Calculated properties

Compound; Space group; Method; Result
yttrium palladium nitride (Y2PdN2); I4/mmm, #139; r2SCAN meta-GGA; "occupation n_4d per Y atom 1.5; centre of gravity of the occupied Y 4d states with respect to the Fermi energy -2.97 eV; occupation n_4d per Pd atom 9.1; centre of gravity of the occupied Pd 4d states with respect to the Fermi energy -3.02 eV; occupation n_2p per N atom 4.2; centre of gravity of the occupied N 2p states with respect to the Fermi energy -3.02 eV"
BaAu4In3; P4/mmm; r2SCAN meta-GGA; "occupation n_5p per Ba atom 6.0; centre of gravity of the occupied Ba 5p states with respect to the Fermi energy -13.88 eV; occupation n_5d per Au atom 9.7; centre of gravity of the occupied Au 5d states with respect to the Fermi energy -4.54 eV; occupation n_5s per In atom 1.4; centre of gravity of the occupied In 5s states with respect to the Fermi energy -5.54 eV"
ScRh3Si7; R-3c; r2SCAN meta-GGA; "occupation n_3d per Sc atom 1.8; centre of gravity of the occupied Sc 3d states with respect to the Fermi energy -3.16 eV; occupation n_4d per Rh atom 8.3; centre of gravity of the occupied Rh 4d states with respect to the Fermi energy -4.44 eV; occupation n_3p per Si atom 2.7; centre of gravity of the occupied Si 3p states with respect to the Fermi energy -5.18 eV"
Tl2CeU2S6; C2/m; r²SCAN+rVV10; "occupation n_6d per U atom 2.2; occupation n_5f per U atom 3.0; centre of gravity of the occupied U 5f states with respect to the Fermi energy -0.91 eV; occupation n_3p per S atom 4.5; centre of gravity of the occupied S 3p states with respect to the Fermi energy -3.50 eV"
lanthanum ruthenium nitride (La2RuN3); Immm, #71; r2SCAN meta-GGA; "occupation n_2p per N atom 3.9; centre of gravity of the occupied N 2p states with respect to the Fermi energy -2.78 eV"
Y3PtSn3 intermetallic; C2/m, #12; r2SCAN meta-GGA; "occupation n_5p per Sn atom 3.0; centre of gravity of the occupied Sn 5p states with respect to the Fermi energy -2.69 eV"
AgSnGeO5; C2/c, #15; r2SCAN meta-GGA; "occupation n_4d per Ag atom 9.4; Ag 4d-band center vs. VBM (occupied states) -2.63 eV; occupation n_5s per Sn atom 0.6; Sn 5s-band center vs. VBM (occupied states) -7.06 eV; occupation n_5p per Sn atom 0.9; Sn 5p-band center vs. VBM (occupied states) -4.43 eV"
Ba2Pd4Ga3Sn intermetallic; P-4m2, #115; r2SCAN meta-GGA; "occupation n_5p per Ba atom 5.9; centre of gravity of the occupied Ba 5p states with respect to the Fermi energy -13.38 eV; occupation n_4d per Pd atom 9.4; centre of gravity of the occupied Pd 4d states with respect to the Fermi energy -3.14 eV; occupation n_4s per Ga atom 1.4; centre of gravity of the occupied Ga 4s states with respect to the Fermi energy -6.14 eV"